Computed values

Task: estimate the DFT (PBE) result for the (111) surface of L12 ScAl3 (Pm-3m) (9.4 Å film) (remark: doubtful: it includes the strain energy of another functional's geometry).
Answer: surface energy 1.26 J/m2